At the r2SCAN level, an In atom (neighbours O at 2.06, 2.15, 2.20 and 2.25 Å; H at 1.77 Å; nearest metal Zn at 3.03 Å; 1.77 Å from the defect) at an O vacancy with one H 2.6 Å away (charge -1; as H on metal; the missing O was bonded to 2 In and 2 Zn; the metals nearest to the vacant site are Zn at 1.6 Å, In at 1.9 Å, In at 2.1 Å, Zn at 2.5 Å and Zn at 3.5 Å) in amorphous 2:1:1 indium-gallium-zinc oxide (remark: such values missed their lab check, which had only other elements; a learned potential made the glass; metals trap two of the electrons, and in HSE06 such forms are almost never as stable as charge +1) shows a nuclear quadrupole interaction constant C_Q(¹¹⁵In) of 244 MHz and an EFG tensor asymmetry of 0.72.

According to HSE06 on r2SCAN geometries, an In atom (bonded to 5 O; 3.41 Å from the defect) at an O vacancy with one H 4.1 Å away (charge +1; as H on metal; the missing O was bonded to 2 Ga and 1 Zn; the metals nearest to the vacant site are Zn at 2.0 Å, Ga at 2.5 Å, Ga at 3.3 Å, In at 3.6 Å and In at 3.7 Å) in low-density a-InGaZnO₄ model with ρ = 4.75 g·cm⁻³ (remark: such values missed their lab check, which had only other elements; a learned potential made the glass; includes a lasting rearrangement of the glass) has a nuclear quadrupole interaction constant C_Q(¹¹⁵In) of 268 MHz.

At the r2SCAN level, an In atom (bonded to 6 O; 3.88 Å from the defect) at interstitial H (charge -1; as a hydroxyl; nearest metals Ga at 2.3 Å, In at 2.4 Å, In at 2.5 Å, In at 2.7 Å and In at 2.8 Å) in a-InGaO (In:Ga = 2:1) (remark: such values missed their lab check, which had only other elements; a learned potential made the glass; it may ionize in a larger cell; metals trap two of the electrons, and in HSE06 such forms are almost never as stable as charge +1; the sign means little, as η is near 1) shows a nuclear quadrupole interaction constant C_Q(¹¹⁵In) of 159 MHz and an EFG tensor asymmetry of 0.97.

At the r2SCAN level, an In atom (bonded to 4 O at 2.04 to 2.10 Å) in amorphous 2:1:2 indium-gallium-zinc oxide (defect-free, quenched sample 5) (remark: such values missed their lab check, which had only other elements; a learned potential made the glass; the sign means little, as η is near 1) shows a nuclear quadrupole interaction constant C_Q(¹¹⁵In) of -157 MHz and an EFG tensor asymmetry of 0.90.

According to LAK on r2SCAN geometries, an In atom (bonded to 5 O; 2.75 Å from the defect) at interstitial H (charge +1; as a hydroxyl; nearest metals In at 2.6 Å, In at 2.8 Å, In at 2.9 Å, In at 2.9 Å and In at 3.1 Å) in a-InZnO (In:Zn = 5:1) (remark: such values missed their lab check, which had only other elements; a learned potential made the glass) has a nuclear quadrupole interaction constant C_Q(¹¹⁵In) of 288 MHz.

According to r2SCAN, an In atom (bonded to 6 O; 2.87 Å from the defect) at interstitial H (charge -1; as a hydroxyl; nearest metals Ga at 2.4 Å, Ga at 2.5 Å, Ga at 2.6 Å, Ga at 2.6 Å and In at 2.8 Å) in a-InGaO (In:Ga = 1:2) (remark: such values missed their lab check, which had only other elements; a learned potential made the glass; metals trap two of the electrons, and in HSE06 such forms are almost never as stable as charge +1; includes a lasting rearrangement of the glass; the sign means little, as η is near 1) has a nuclear quadrupole interaction constant C_Q(¹¹⁵In) of -120 MHz and an EFG tensor asymmetry of 0.95.

According to LAK on r2SCAN geometries, an In atom (bonded to 6 O; 3.85 Å from the defect) at interstitial H (charge -1; as a hydroxyl; nearest metals In at 2.2 Å, In at 2.5 Å, Zn at 2.5 Å, In at 2.9 Å and Zn at 3.2 Å) in a-InZnO (In:Zn = 2:1) (remark: such values missed their lab check, which had only other elements; a learned potential made the glass; it may ionize in a larger cell; metals trap two of the electrons, and in HSE06 such forms are almost never as stable as charge +1) has a nuclear quadrupole interaction constant C_Q(¹¹⁵In) of 44 MHz.

According to HSE06 on r2SCAN geometries, an In atom (neighbours O at 2.02, 2.08, 2.14 and 2.27 Å; nearest metal In at 3.11 Å; 3.53 Å from the defect) at an O vacancy (charge +2; the missing O was bonded to 2 In and 2 Zn; nearest metals In at 2.0 Å, In at 2.2 Å, Zn at 2.6 Å, Zn at 2.9 Å and Zn at 3.1 Å) in amorphous 3:1:1 indium-gallium-zinc oxide (remark: such values missed their lab check, which had only other elements; a learned potential made the glass; includes a lasting rearrangement of the glass; the sign means little, as η is near 1) has a nuclear quadrupole interaction constant C_Q(¹¹⁵In) of -372 MHz and an EFG tensor asymmetry of 0.93.